Computed values

Task: estimate the PBEsol result for rhombohedral Ir3Sn2S2 in R-3m, no. 166.
Answer: c33 235.0 GPa, c44 57.43 GPa, isotropic Poisson ratio (VRH) 0.289, polycrystalline longitudinal elastic wave velocity vl 4.363 km/s, speed of sound (shear waves, polycrystal) 2.375 km/s and Debye temperature derived from elastic moduli 302.2 K

Q: What does PBEsol give for trigonal SrGaGeH in P3m1, no. 156?
A: The c33 is 65.22 GPa, the c44 is 42.31 GPa, the isotropic Poisson ratio (VRH) is 0.179, the polycrystalline longitudinal elastic wave velocity vl is 4.593 km/s, the speed of sound (shear waves, polycrystal) is 2.872 km/s and the Debye temperature derived from elastic moduli is 355.7 K.

Q: What does PBEsol give for Rb3NbO8 in I-42m?
A: The c33 is 43.25 GPa, the c44 is 10.35 GPa, the isotropic Poisson ratio (VRH) is 0.304, the polycrystalline longitudinal elastic wave velocity vl is 3.596 km/s, the speed of sound (shear waves, polycrystal) is 1.910 km/s and the Debye temperature derived from elastic moduli is 249.6 K.

Q: What does PBEsol give for rhombohedral CdPdF6 in R-3, no. 148?
A: The c33 is 62.63 GPa, the c44 is 30.75 GPa, the isotropic Poisson ratio (VRH) is 0.263, the polycrystalline longitudinal elastic wave velocity vl is 3.179 km/s, the speed of sound (shear waves, polycrystal) is 1.803 km/s and the Debye temperature derived from elastic moduli is 250.0 K.